| Formula | Symmetry | Theory | Bulk modulus B [GPa] |
|---|---|---|---|
| Y$_{6}$InAlN$_{8}$ | P$\bar{4}$2m, tetragonal | PET-OMAD-S (machine-learned potential) | 122 |